crystal; space group; system; method; remark; result
NbNi6Si (niobium nickel silicide); P-6m2; on the lattice of NbNi6Ga; SCAN+rVV10; -; D(E) averaged from about 0.2 eV below to about 0.2 eV above EF 0.400 states/eV per atom
intermetallic Ti3NbZn2; P4/mmm; -; DFT-LDA; -; D(E) averaged from about 0.2 eV below to about 0.2 eV above EF 1.030 states/eV per atom
NbRuIrCo; Pmmm; -; hybrid DFT (HSE06); -; "D(E) averaged from about 0.2 eV below to about 0.2 eV above EF 0.426 states/eV per atom; average vF 6.657 10⁵ m/s"
intermetallic MoRh; P4/mmm; -; SCAN; -; "D(E) averaged from about 0.2 eV below to about 0.2 eV above EF 0.468 states/eV per atom; average vF 7.728 10⁵ m/s"
Nb2WTaC4 (niobium tungsten tantalum carbide); Cm; -; r2SCAN+SOC; -; D(E) averaged from about 0.2 eV below to about 0.2 eV above EF 0.610 states/eV per atom
LaIrSiP; P4/nmm; -; DFT (r2SCAN); -; D(E) averaged from about 0.2 eV below to about 0.2 eV above EF 0.329 states/eV per atom
PdAgO2 (palladium silver oxide); Pmmm; +1% biaxial strain in the (001) plane; BEEF-vdW; -; "D(E) averaged from about 0.2 eV below to about 0.2 eV above EF 0.470 states/eV per atom; average vF 3.048 10⁵ m/s; E(ε) − E(0) 1.013 meV per atom; mean biaxial stress (tension positive) 1.303 GPa"
intermetallic BaCaZnIn; F-43m; -; SCAN+rVV10; -; "D(E) averaged from about 0.2 eV below to about 0.2 eV above EF 0.691 states/eV per atom; average vF 4.867 10⁵ m/s"
Ni4TeS3; Pm; +0.75% uniaxial strain along [100]; hybrid DFT (HSE06); -; D(E) averaged from about 0.2 eV below to about 0.2 eV above EF 0.493 states/eV per atom
CuIr3; Cmmm; +2.4% uniaxial strain along [100]; DFT (PBEsol); -; "D(E) averaged from about 0.2 eV below to about 0.2 eV above EF 1.567 states/eV per atom; average vF 3.020 10⁵ m/s; E(ε) − E(0) 8.042 meV per atom; tension-positive uniaxial stress 7.492 GPa"
LuScAsTe; R3m; -; LAK; -; "D(E) averaged from about 0.2 eV below to about 0.2 eV above EF 0.491 states/eV per atom; average vF 3.875 10⁵ m/s"
Ba2CaNbS6 (barium calcium niobium sulfide); C2/m; -; HSE12s; -; D(E) averaged from about 0.2 eV below to about 0.2 eV above EF 0.682 states/eV per atom
B2 RhAl; Pm-3m; +1% biaxial strain in the (111) plane; SCAN; -; "D(E) averaged from about 0.2 eV below to about 0.2 eV above EF 0.248 states/eV per atom; average vF 5.868 10⁵ m/s; E(ε) − E(0) 3.422 meV per atom; mean biaxial stress (tension positive) 4.330 GPa"
Eu2O2Se; P-3m1; -3% uniaxial strain along [11-20], other dimensions held; DFT (PBEsol); -; "D(E) averaged from about 0.2 eV below to about 0.2 eV above EF 1.875 states/eV per atom; spin polarization around the Fermi energy 98.54 %; largest atomic spin magnetic moment 6.111 μ_B; E(ε) − E(0) 7.933 meV per atom; tension-positive uniaxial stress -4.974 GPa"
intermetallic ScRh2Ni; P4/mmm; on the lattice of ScRh2Pt; hybrid DFT (HSE06); -; "D(E) averaged from about 0.2 eV below to about 0.2 eV above EF 0.543 states/eV per atom; spin polarization around the Fermi energy -31.29 %; largest atomic spin magnetic moment 1.067 μ_B"
RbPtF6; R-3; on the lattice of KPtF6; optB88-vdW; -; D(E) averaged from about 0.2 eV below to about 0.2 eV above EF 1.239 states/eV per atom
Nb3TiC2Sn2; P3m1; -; optB88-vdW; -; D(E) averaged from about 0.2 eV below to about 0.2 eV above EF 0.489 states/eV per atom
HfTiNb8; Cmmm; +4.5% biaxial strain in the (010) plane, other dimensions held; DFT (PBEsol); -; "D(E) averaged from about 0.2 eV below to about 0.2 eV above EF 1.638 states/eV per atom; E(ε) − E(0) 66.68 meV per atom; mean biaxial stress (tension positive) 12.14 GPa"
Ti2Ag2NiCuZn2; P-4m2; -; DFT (PBEsol); -; "D(E) averaged from about 0.2 eV below to about 0.2 eV above EF 0.672 states/eV per atom; Hill-averaged shear modulus GH 31.04 GPa; VRH Young's modulus 86.84 GPa; second-order elastic constant C11 223.4 GPa; second-order elastic constant C12 69.32 GPa; second-order elastic constant C13 137.3 GPa"
TaHfV2N4; Pmm2; -; DFT-LDA; -; D(E) averaged from about 0.2 eV below to about 0.2 eV above EF 0.514 states/eV per atom
intermetallic Pd2Au2Sn; I4/mmm; -; optB88-vdW; -; D(E) averaged from about 0.2 eV below to about 0.2 eV above EF 0.386 states/eV per atom
intermetallic TaAgInSn; Pmmm; -; WC; -; "D(E) averaged from about 0.2 eV below to about 0.2 eV above EF 0.658 states/eV per atom; average vF 4.336 10⁵ m/s"
Hf3CuAl3Si2 (hafnium copper aluminum silicide); P-62m; -; SCAN+rVV10; -; D(E) averaged from about 0.2 eV below to about 0.2 eV above EF 0.282 states/eV per atom
YPd2ZnGa2; P-3m1; -; r2SCAN+SOC; -; D(E) averaged from about 0.2 eV below to about 0.2 eV above EF 0.392 states/eV per atom
RuTiCN; Amm2; -; HISS; -; D(E) averaged from about 0.2 eV below to about 0.2 eV above EF 0.140 states/eV per atom
RhB2; Pmmn; -; rMS-RPBEl; -; D(E) averaged from about 0.2 eV below to about 0.2 eV above EF 0.477 states/eV per atom
Pt2SSe2Te; P3m1; -; r2SCAN+rVV10+SOC; -; D(E) averaged from about 0.2 eV below to about 0.2 eV above EF 0.259 states/eV per atom
Cd3Sn2SeTe4; I4mm; on the lattice of Pb3Sn2SeTe4; r2SCAN+SOC; doubtful: a control may not isolate what it is meant to, or may not be quite as described; D(E) averaged from about 0.2 eV below to about 0.2 eV above EF 0.170 states/eV per atom
Co2C; Pnnm; -; DFT (PBEsol); -; D(E) averaged from about 0.2 eV below to about 0.2 eV above EF 0.929 states/eV per atom
Cu3GeN; Pm-3m; -; hybrid DFT (HSE06); -; D(E) averaged from about 0.2 eV below to about 0.2 eV above EF 0.295 states/eV per atom
VPtGe (vanadium platinum germanide); P2_1/m; +1.5% biaxial strain in the (100) plane; hybrid DFT (HSE06); -; "D(E) averaged from about 0.2 eV below to about 0.2 eV above EF 0.346 states/eV per atom; E(ε) − E(0) 5.783 meV per atom; mean biaxial stress (tension positive) 4.153 GPa"
intermetallic Nb5Cr; Cmmm; -; DFT-LDA; -; D(E) averaged from about 0.2 eV below to about 0.2 eV above EF 1.275 states/eV per atom